Computed values

Compound  Symmetry  System  Theory  Remark  Result
IrCo$_5$Ni$_4$  P3m1  -  TM  -  calculated energy gap 0.00 eV
LiCaCl$_3$  Cmc2$_1$  under +1.12% shear between [001] and [010]  LDA  -  E$_{strain}$ 0.101 meV atom⁻¹; τ 0.162 GPa
In$_3$PAsSb  Pm  -  SCAN  doubtful  absorption index k at 589 nm 1.317
La$_2$Cu$_3$AlSn$_4$  P$\bar{4}$m2  -  GGA-PBEsol  -  cell volume per atom 21.5 Å³ per atom
Y2PdAg  Fm-3m  -  GGA-PBEsol  without LO-TO splitting  highest optical phonon frequency at Γ 163 cm-1
Sn$_3$Se$_4$  C2/m  -  MACE-MPA-0 (machine-learned potential)  -  shear modulus (VRH average) 11.74 GPa; E$_{Hill}$ 31.29 GPa; ν$_{VRH}$ 0.332; aggregate compressional wave velocity V$_P$ 2.929 km s⁻¹; polycrystalline transverse sound velocity 1.468 km s⁻¹; Debye characteristic temperature from elastic data 159.1 K
MoGeO$_4$  P$\bar{4}$2$_1$m  -  GGA-PBEsol  doubtful  cell volume per atom 10.4 Å³ per atom
AsS2  R-3m  -  optB86b-vdW  -  cell volume per atom 20.3 Å³ per atom
Y7LuC3N  R3m  at 1.5 GPa  r²SCAN  -  relative change in volume ΔV/V$_0$ -1.985 %
V$_2$TeSe$_6$  P$\bar{3}$1m  -  r²SCAN+D3(BJ)  -  ΔH$_f$ -0.49 eV per atom
W$_5$Rh  P4/mmm  at the lattice parameters of Cr$_5$Rh  SevenNet-0 (machine-learned potential)  -  shear modulus (VRH average) 88.50 GPa; E$_{Hill}$ 255.5 GPa; elastic tensor component C$_{11}$ 748.4 GPa; elastic tensor component C$_{12}$ 712.0 GPa; elastic tensor component C$_{13}$ 724.9 GPa; elastic tensor component C$_{33}$ 1168 GPa
TiTa4Re5  P4/mmm  -  GGA-PBEsol  -  frequency of the lowest Γ-point optical mode (negative values denote imaginary frequencies) 52.28 cm-1
MoPt$_3$  Pm$\bar{3}$m  +1.5% equibiaxial strain in (001)  r²SCAN  doubtful  average Fermi velocity 3.699 10⁵ m/s
GeC (germanium carbide)  P6$_3$/mmc  -2.4% uniaxial deformation along [0001]  r²SCAN+rVV10  -  calculated energy gap 0.46 eV
TaCoSi  F$\bar{4}$3m  -  LDA  -  effective mass of electrons 1.45 m_0
MnFe$_4$Pt$_3$Co$_4$  Pmmm  -  MACE-MPA-0 (machine-learned potential)  -  frequency of the lowest Γ-point optical mode (negative values denote imaginary frequencies) 73.66 cm-1